First-principles data

MnYbSb2 (P4/nmm), neutral vacancy on the Sb sublattice (8-fold site), supercell of 32 atoms by r2SCAN (remark: doubtful: the moment doesn't fit the electron count, so bands are partly filled on this k-mesh) -> net spin magnetization integrated over the cell 0.592 Bohr magnetons, maximum site-projected spin moment 4.080 Bohr magnetons
AuLaO (P4/nmm), (101) surface, 3.5 Å slab by r2SCAN -> surface energy per unit area 0.73 J m⁻²
NbTiPb2O6 (P4/mmm), substitutional Zr on the Ti site, 1-in-4 replacement by PBEsol+DMFT -> maximum PM-phase persistent d-shell moment 0.204 Bohr magnetons, largest instantaneous d-electron local moment 1.474 Bohr magnetons
Hf3N (R-3c), (11-20) surface, 11.0 Å slab by r2SCAN -> work function 3.30 eV
Ir8W (I4/mmm), substitutional Cu on the Ir site (next to 11 Ir and 1 W), 1-in-24 replacement by r2SCAN -> a 8.177 angstrom, lattice parameter c 3.848 angstrom, average bond length at the dopant site (12 nearest neighbors) 2.746 angstrom, ΔV_atom/V_atom -0.378 %
Tl2WBr6 (I4/m) by r2SCAN -> density of states within about 0.2 eV of the Fermi energy 1.191 states/eV per atom
ordered Zr3In0.5Al0.5 (Pm-3) by PBEsol -> density of states within about 0.4 eV of the Fermi energy 1.109 states/eV per atom
CoRhW2 (I4/mmm), substitutional Ni on the Rh site, 1-in-8 replacement by HSE06 -> density of states within about 0.4 eV of the Fermi energy 0.383 states/eV per atom
Hf2Zr6ON (Fm-3m) by r2SCAN -> average volume per atom 18.7 Å³ per atom
Al3Ga2Ba3 (P6_3/mmc), substitutional La on the Ba site (14-fold site), 1-in-12 replacement by MS0 -> density of states within about 0.4 eV of the Fermi energy 0.395 states/eV per atom
In3Y2LaSe6 (C2/m) by r2SCAN -> mass density 5.289 g cm⁻³, mean nearest-neighbor separation 2.983 angstrom, a 7.316 angstrom, b 12.66 angstrom, lattice parameter c 8.070 angstrom, β (conventional cell) 107.5 °
Al2Fe5Si (Fmmm), substitutional In on the Si site, 1-in-4 replacement by PBEsol (remark: doubtful: the run may have ended in a false, metastable or unconverged electronic or spin state) -> spin polarisation in the vicinity of the Fermi level 8.55 %
Ga4V2Ca (I4/mmm), (101) surface, 8.1 Å slab by HISS -> work function 4.69 eV
InPdTi (P-62m), (10-10) surface, 4.4 Å slab by vdW-DF -> work function 3.98 eV
CeCu2Si2 (I4/mmm), (100) surface, 8.1 Å film by PBEsol -> surface energy per unit area 1.86 J m⁻²
ordered AgCl0.5Br0.5 (I-42d), (110) surface, 6.4 Å slab by MS2 (remark: doubtful: it includes the strain energy of another functional's geometry) -> surface energy per unit area 0.04 J m⁻²